- gaseous Ru(allyl)I, name: (allyl)iodoruthenium: PBE0-D3(BJ)//ωB97X-D3(BJ) (remark: not checked against measurements; a ground state's spin is unsure) adiabatic ionization energy 7.79 eV
- gaseous RuH, name: ruthenium monohydride: B2GP-PLYP-D3(BJ)//ωB97X-D3(BJ) (remark: not checked against measurements; a ground state's spin is unsure) adiabatic ionization energy 8.19 eV
- gaseous CBr2I, name: dibromoiodomethyl radical: r2SCAN-D4//ωB97X-D3(BJ) adiabatic ionization energy 7.65 eV
- gaseous SbOF2, name: difluorooxoantimony: r2SCAN-D4//ωB97X-D3(BJ) (remark: not checked against measurements; a ground state's spin is unsure) adiabatic ionization energy 11.22 eV
- gaseous NbH2, name: niobium dihydride: CCSD(T)//ωB97X-D3(BJ) (remark: not checked against measurements) adiabatic ionization energy (the cation is rearranged) 7.11 eV, vertical electron affinity 0.89 eV, adiabatic electron affinity 0.99 eV, anion vertical detachment energy 1.03 eV
- gaseous RhO(OH)2, name: dihydroxooxorhodium: CCSD(T)//ωB97X-D3(BJ) (remark: not checked against measurements; a ground state's spin is unsure) adiabatic ionization energy 10.13 eV, adiabatic electron affinity 2.19 eV, anion vertical detachment energy 2.32 eV
- gaseous CF4, name: carbon tetrafluoride: B2GP-PLYP-D3(BJ)//ωB97X-D3(BJ) (remark: not checked against measurements) adiabatic ionization energy (the cation is in loosely held pieces) 14.34 eV
- gaseous IrO2Br2, name: dibromodioxoiridium: PBE0-D3(BJ)//ωB97X-D3(BJ) (remark: not checked against measurements) adiabatic ionization energy 9.52 eV, vertical electron affinity 3.01 eV, adiabatic electron affinity 4.02 eV, anion vertical detachment energy 4.83 eV
- gaseous GeCl2I2, name: dichlorodiiodogermane: r2SCAN-D4//ωB97X-D3(BJ) (remark: not checked against measurements) adiabatic ionization energy 9.40 eV, adiabatic electron affinity 2.63 eV
- gaseous Ga(NEt2), name: (diethylamido)gallium: CCSD(T)//ωB97X-D3(BJ) (remark: not checked against measurements) adiabatic ionization energy 7.36 eV
- gaseous MnO2, name: manganese dioxide: B2GP-PLYP-D3(BJ)//ωB97X-D3(BJ) (remark: not checked against measurements; the double hybrid and the other functionals disagree; spin-contaminated; a ground state's spin is unsure; an electronic state is unsure) adiabatic ionization energy 11.74 eV
- gaseous Ti, name: titanium atom: ωB97M-V//ωB97X-D3(BJ) (remark: not checked against measurements; a ground state's spin is unsure) adiabatic ionization energy 6.60 eV